Computed values

Calculations on the band of the symmetric C-H stretch of CH2 bonded to C and N (mixed with the symmetric C-H stretch of CH3 bonded to C; one mode per cell) at the reacting site after the step O-H* + SiMe3(NEt2) → O-SiMe2(NEt2)* + CH4 on α-cristobalite SiO₂(101) surface with 4.9 single silanol groups per nm² (1.6 nm² cell) with PBEsol (remark: not checked against measurements; the product may have lower forms; rough, from few k-points) yield an infrared intensity (per cell, summed over both in-plane directions) of 38 km/mol.